Calculated properties

When the reaction Rh(acac)(CO)2* + O* → Rh(CO)2* + CH3C(O)2CHC(CH3)O* on Rh(111) precovered with 7.6 O per nm² (1.57 nm² cell, acac: acetylacetonate) is calculated with rev-vdW-DF2 (remark: the layer rearranges into a higher form than its reference, and a lower one may exist; the search may have missed a lower arrangement of the layer; the barrier may be too low, as DFT didn't follow the whole path; DFT didn't follow the whole path), the Rh-O bond length in the transition state (breaking bond) is 2.32 Å, the r(C···O) of the newly forming bond in the transition structure is 1.40 Å, the magnitude of the TS imaginary frequency with the slab atoms held fixed is 134 cm-1, the net Bader charge of the adsorbate at the transition state is -0.67 e and the ZPE difference between transition state and initial state is -0.05 eV.